We ran DFT-r2SCAN on an I-for-Te substitution in Cu₂HgGeSe₂Te₂ (C2) (1 out of 8) and found that its density of states within about 0.4 eV of the Fermi energy is 0.141 states/eV per atom.

When a Pd-for-Pt substitution in RhPt₃Al₄ (R3) (1 out of 12) is calculated with rev-vdW-DF2, the density of states within about 0.4 eV of the Fermi energy is 0.412 states/eV per atom.